* Ga2SbP [P-4m2], mobile electrons: HSE06 + SOC (S²σ/τ)_max at T = 300 K subject to abs(S) ≥ 100 μV/K 4.1 ×10¹⁰ W/(m K² s), (S²σ/τ)_max at T = 600 K subject to abs(S) ≥ 100 μV/K 14 ×10¹⁰ W/(m K² s)
* olivine-type Mg2GeS4, valence-band holes: r2SCAN + SOC largest ratio of power factor to scattering time at 300 K 10 ×10¹⁰ W/(m K² s), largest ratio of power factor to scattering time at 600 K 25 ×10¹⁰ W/(m K² s), largest ratio of power factor to scattering time at 900 K 33 ×10¹⁰ W/(m K² s)
* In2SnTe4 [I-4], mobile electrons: r2SCAN + SOC (remark: The undoped crystal's own electrons and holes change the coefficient by 10 μV/K or more up to 10¹⁸ per cm³ at 600 K and up to 10¹⁹ at 900 K, and the second set's often at heavier doping and lower temperature too. Those values hang on the gap, and on giving electrons and holes the same relaxation time. r2SCAN usually makes a gap too narrow. HSE06 gives these bands a gap of 0.66 eV) largest ratio of power factor to scattering time at 300 K 15 ×10¹⁰ W/(m K² s), largest ratio of power factor to scattering time at 600 K 32 ×10¹⁰ W/(m K² s), largest ratio of power factor to scattering time at 900 K 45 ×10¹⁰ W/(m K² s)
* ZnAl2TeSe3 [P1], valence-band holes: HSE06 + SOC largest ratio of power factor to scattering time at 300 K 16 ×10¹⁰ W/(m K² s), largest ratio of power factor to scattering time at 600 K 35 ×10¹⁰ W/(m K² s), largest ratio of power factor to scattering time at 900 K 47 ×10¹⁰ W/(m K² s)